Simulation summary

r2SCAN+rVV10 predicts that C24H30Cd2N2O10 (P-1) has a stiffness coefficient c45 of 0.2 GPa, a stiffness coefficient c46 of -1.2 GPa and a stiffness coefficient c56 of -1.3 GPa.
r2SCAN+rVV10 predicts that ordered SnSe0.5S1.5 (R-3m) has a m_n* parallel to the (001) plane of 0.36 m₀ and an electron effective mass along c of 0.59 m₀.
r²SCAN predicts that Ti2TaAuC (P4/mmm) has an ε_1 at 633 nm of 15 and an optical dielectric constant (imaginary part, 633 nm) of 22.
r2SCAN+rVV10 predicts that AuRbGeSe3 (C2/m) has a splitting of the top two valence bands of 0.03 eV.